Calculated properties

In3AlN3Sb (Cm)
functional: DFT-LDA
density of states within about 0.2 eV of the Fermi level: 0.047 states/eV per atom

Ni4AgSb (C2/m, #12)
functional: r²SCAN+rVV10
density of states within about 0.2 eV of the Fermi level: 0.796 states/eV per atom

HfSi (Cmcm)
functional: HSE06 hybrid DFT
density of states within about 0.2 eV of the Fermi level: 0.198 states/eV per atom

IrPt2Sn (P4/mmm)
functional: r2SCAN meta-GGA
density of states within about 0.2 eV of the Fermi level: 0.536 states/eV per atom
mean Fermi velocity: 3.396 10⁵ m/s

Heusler FeCo2Ge (Fm-3m, #225)
functional: rMGGAC
density of states within about 0.2 eV of the Fermi level: 0.150 states/eV per atom
mean Fermi velocity: 10.12 10⁵ m/s
spin polarisation near the Fermi level: 99.85 %
largest spin moment on one atom: 3.171 μB

Y2In (P63/mmc, #194)
functional: HSE06 hybrid DFT
density of states within about 0.2 eV of the Fermi level: 1.058 states/eV per atom

Lu4Ir2AgAuC2 (I4/mmm, #139), [100]–[001] shear strain: +3.38%
functional: HSE06 hybrid DFT
density of states within about 0.2 eV of the Fermi level: 0.209 states/eV per atom
energy relative to the unstrained cell: 3.218 meV/atom
shear stress: 1.672 GPa

FrAgF5 (C2/m), +1% biaxial strain in the (010) plane
functional: MGGAC
density of states within about 0.2 eV of the Fermi level: 0.077 states/eV per atom

FeNiP (P-62m, #189), [11-20]–[0001] shear strain: +5.4%
functional: HSE06 hybrid DFT
density of states within about 0.2 eV of the Fermi level: 0.208 states/eV per atom
spin polarisation near the Fermi level: 40.65 %
largest spin moment on one atom: 3.209 μB

PdAuNiIn (Pmmm, #47)
functional: r2SCAN meta-GGA
density of states within about 0.2 eV of the Fermi level: 0.256 states/eV per atom
mean Fermi velocity: 4.451 10⁵ m/s
Drude plasma energy (mean over directions): 3.703 eV
resistivity times mean free path, ρλ (mean over directions): 23.88 10⁻¹⁶ Ω m²

YCo3B2 (P6/mmm, #191), 20 GPa
functional: WC
density of states within about 0.2 eV of the Fermi level: 0.488 states/eV per atom

CrNi (P4/mmm, #123)
functional: DFT-LDA
density of states within about 0.2 eV of the Fermi level: 1.252 states/eV per atom
mean Fermi velocity: 2.732 10⁵ m/s

BaAuSn (P63/mmc, #194), ε_biax = -0.75% in the (11-20) plane
functional: PBEsol+D3(BJ)
density of states within about 0.2 eV of the Fermi level: 1.048 states/eV per atom

NiCuTe (F-43m, #216)
functional: DFT-LDA
density of states within about 0.2 eV of the Fermi level: 0.477 states/eV per atom
mean Fermi velocity: 6.418 10⁵ m/s
Drude plasma energy (mean over directions): 5.886 eV
resistivity times mean free path, ρλ (mean over directions): 9.564 10⁻¹⁶ Ω m²

CrFeB2 (Amm2)
functional: r2SCAN meta-GGA
density of states within about 0.2 eV of the Fermi level: 0.356 states/eV per atom
mean Fermi velocity: 3.518 10⁵ m/s
spin polarisation near the Fermi level: -21.85 %
largest spin moment on one atom: 2.047 μB

A15 Ta3Au (Pm-3n), -0.5% uniaxial strain along [001]
functional: PBEsol+SOC
density of states within about 0.2 eV of the Fermi level: 1.356 states/eV per atom

TiNi2 (Cmcm, #63)
functional: HISS
remark: doubtful: the average over energy may be far from the value at the Fermi level itself, and can even change the other way
density of states within about 0.2 eV of the Fermi level: 0.443 states/eV per atom

BaCu2Al (R-3m, #166), uniaxially strained by +2.25% along [0001]
functional: HSE06 hybrid DFT
density of states within about 0.2 eV of the Fermi level: 0.443 states/eV per atom
mean Fermi velocity: 6.679 10⁵ m/s
energy relative to the unstrained cell: 3.001 meV/atom
uniaxial stress, positive in tension: 1.853 GPa

HfTi2O (Cmmm)
functional: SOGGA
density of states within about 0.2 eV of the Fermi level: 0.517 states/eV per atom
mean Fermi velocity: 3.272 10⁵ m/s
Drude plasma energy (mean over directions): 3.565 eV
resistivity times mean free path, ρλ (mean over directions): 15.84 10⁻¹⁶ Ω m²

Pd5Ge (C2/m, #12)
functional: GGA-PBEsol
density of states within about 0.2 eV of the Fermi level: 0.615 states/eV per atom

ZrAl2 (zirconium dialuminide) (P6/mmm, #191)
functional: DFT-LDA
density of states within about 0.2 eV of the Fermi level: 0.391 states/eV per atom

WSn (P6/mmm, #191), keeping the VSn lattice
functional: HSE06 hybrid DFT
density of states within about 0.2 eV of the Fermi level: 0.380 states/eV per atom

MgCuAl (Imma, #74)
functional: HSE06 hybrid DFT
density of states within about 0.2 eV of the Fermi level: 0.194 states/eV per atom

Ti2MoNi (Fm-3m, #225)
functional: GGA-PBEsol
density of states within about 0.2 eV of the Fermi level: 0.538 states/eV per atom
mean Fermi velocity: 3.440 10⁵ m/s
shear modulus (Hill average): 83.94 GPa
Young's modulus (Hill average): 218.4 GPa
elastic constant C11: 310.7 GPa
elastic constant C12: 119.2 GPa

Ti2Pd3Ag (P4mm, #99), keeping the Hf2Pd3Ag lattice
functional: GGA-PBEsol
density of states within about 0.2 eV of the Fermi level: 0.507 states/eV per atom
Drude plasma energy (mean over directions): 3.500 eV
Drude plasma energy (in the basal plane): 3.773 eV
Drude plasma energy (along c): 2.879 eV
resistivity times mean free path, ρλ (mean over directions): 18.36 10⁻¹⁶ Ω m²
resistivity times mean free path, ρλ (in the basal plane): 15.43 10⁻¹⁶ Ω m²

Si2GeC (Cm, #8)
functional: GGA-PBEsol
density of states within about 0.2 eV of the Fermi level: 0.314 states/eV per atom
mean Fermi velocity: 8.034 10⁵ m/s
Drude plasma energy (mean over directions): 7.096 eV

GePbSi2C3Sn (Cm)
functional: r2SCAN meta-GGA
density of states within about 0.2 eV of the Fermi level: 0.062 states/eV per atom

HfMoP (P-62m, #189)
functional: WC
density of states within about 0.2 eV of the Fermi level: 0.391 states/eV per atom

Ti6SnSb2 (P-62m, #189)
functional: WC
remark: doubtful: the average over energy may be far from the value at the Fermi level itself, and can even change the other way
density of states within about 0.2 eV of the Fermi level: 0.708 states/eV per atom

Ti2MoRu (P4/mmm, #123)
functional: SCAN
density of states within about 0.2 eV of the Fermi level: 0.799 states/eV per atom
mean Fermi velocity: 4.829 10⁵ m/s

CaLaAuCu (Amm2, #38), keeping the CaLaPdCu lattice
functional: MS-B86bl
density of states within about 0.2 eV of the Fermi level: 0.712 states/eV per atom
mean Fermi velocity: 3.627 10⁵ m/s

SrLaO4 (Cm, #8)
functional: SOGGA
remark: doubtful: the average over energy may be far from the value at the Fermi level itself, and can even change the other way
density of states within about 0.2 eV of the Fermi level: 1.116 states/eV per atom